{"compound": "ZnSb2F8", "space_group": "C2/m, no. 12", "method": "r2SCAN+rVV10", "D_calc [g/cc]": 4.93, "energy relative to the most stable decomposition products [meV per atom]": 24, "atomization energy per atom [eV atom⁻¹]": 3.82}
{"compound": "Na4Cu3FeO8", "space_group": "R-3m", "method": "r2SCAN+U, with HSE06's ε∞", "highest optical phonon frequency for q → 0 including the nonanalytic term [cm⁻¹]": 568}
{"compound": "Ti8ON7", "space_group": "Fm-3m, no. 225", "system": "(1 0 0) surface", "method": "DFT-r2SCAN", "E_surf [J m-2]": 1.53}
{"compound": "Nb2CH", "space_group": "P3m1", "system": "(0001) surface", "method": "DFT-r2SCAN", "E_surf [J m-2]": 1.85}
{"compound": "vacancy-ordered double perovskite Rb2SnCl6", "method": "DFT-r2SCAN", "K0 [GPa]": 14}
{"compound": "GeBrF3", "space_group": "Cmc2_1, no. 36", "system": "(0 0 1) surface", "method": "r2SCAN+rVV10", "remark": "may be polar", "E_surf [J m-2]": 0.14}
{"compound": "MgSc2O4", "space_group": "Fd-3m, no. 227", "method": "DFT-r2SCAN", "volume per atom [Å^3/atom]": 11.9}
{"compound": "Ga4GeSb2Te", "space_group": "I-42m", "method": "r2SCAN+rVV10", "r2SCAN-BTE phonon thermal conductivity at room temperature, maximised over all directions [W m⁻¹ K⁻¹]": 14.04}